Calculated properties

## bare Si0.5Ge0.5(100) in the p(2×2) buckled-dimer reconstruction, surface Si atom (bonded to 2 Si and Ge, and to O of the adsorbate; 0.7 Å below the adsorbate-free surface's top heavy atom) beside intact adsorbed H2O2, coverage = 0.82/nm2
r²SCAN+rVV10 results
remark: one random arrangement of the alloy; at best metastable, as a reacted form is lower
length of the Si–Si bond: 2.36 angstrom
r(Si-Ge): 2.49 angstrom
Si–O(ads) bond length: 1.92 angstrom

## diamond-cubic Ge [Fd-3m], Si on Ge's site next to Si on Ge's site, at the measured lattice, charge 0, D3d symmetry
GGA-PBEsol results
length of the defect's Si-Si bond from a single-k-point calculation in a supercell of 64 sites: 2.372 angstrom